{"compound": "β-Si3N4(0001) with 6.0 NH2 and 6.0 NH per nm²", "system": "etch step (*N)2(*NH)Si(CF3) + HF(g) + H2O(g) → (*N)2SiF(CF3) + *NH2 + H2O(g) (HF breaking the Si-N back bond (to *NH), with H2O as the proton's relay), 1.50 nm² cell", "method": "RPBE//r2SCAN+rVV10", "remark": "r2SCAN+rVV10 missed its lab check on barriers; a lower path may exist; a proton is already shared or passed in the adsorbed state; the path runs on past a lower adduct", "Ea (from the adsorbed state) [eV]": 2.45, "maximum energy increase from any state to any later state along the reaction path, counting desorption [eV]": 2.45}
{"compound": "clean adatom-covered Si(111)-(2×2) surface", "system": "reaction P(SiH3)3(g) → P(SiH3)2* + SiH3* (dissociative adsorption; P(SiH3)2 goes to the Si adatom and SiH3 to the Si rest atom) at an adatom and the nearest rest atom (bare Si and bare Si), 1.54 nm² slab cell", "method": "r2SCAN+rVV10", "remark": "this method missed its lab check on barriers; a spin crossing wasn't calculated; the surface has already gained unpaired spins", "Ea from the adsorbed state [eV]": 0.15, "overall kinetic barrier (largest cumulative energy climb between any state and a later one) [eV]": 0.15}
{"compound": "amorphous SiO2 with 4.1 OH/nm²", "system": "reaction O-H* + O-VCl3* → (O)2VCl2* + HCl (later ligand exchange; following O-H* + VCl4 → O-VCl3* + HCl; the grafted V is bonded to one O and one OH of the surface), 1.45 nm² slab cell", "method": "HSE06-D3(BJ)//r2SCAN+rVV10", "remark": "r2SCAN+rVV10 missed its lab check on barriers; one patch of a glass that a learned potential made", "reaction barrier [eV]": 0.87, "reverse reaction barrier relative to the adsorbed product state [eV]": 0.55}
{"compound": "Ge(111) surface with each topmost Ge atom bonded to one H atom", "system": "etch step (*Ge)Ge(OH)3 + H2O(g) → *GeH + Ge(OH)4(g) (H2O breaking the last Ge-Ge back bond; once the site has reacted with 2 H2O), periodic slab with a lateral area of 1.25 nm²", "method": "HSE06-D3(BJ)//r2SCAN+rVV10", "remark": "r2SCAN+rVV10 missed its lab check on barriers", "Ea (from the adsorbed state) [eV]": 1.63, "transition state energy ETS referenced to the free reactants [eV]": 1.16}
{"compound": "(-111) surface of monoclinic HfO2, hydroxylated with 2.3 terminal and 2.3 bridging OH per nm²", "system": "reaction O-H* + AlBr3 → O-AlBr2* + HBr (first ligand exchange), periodic cell with a 1.31 nm² cross section", "method": "rev-vdW-DF2//r2SCAN+rVV10", "remark": "r2SCAN+rVV10 missed its lab check on barriers; a lower path may exist; other bonds change too; the saddle covers only part of the step; the saddle may be that of another motion", "ETS − EIS (activation barrier from the start of the path) [eV]": 1.03, "transition state energy ETS referenced to the non-interacting reactants [eV]": -1.83, "overall barrier height including desorption, max(Ej − Ei) over all states i and later states j [eV]": 1.13}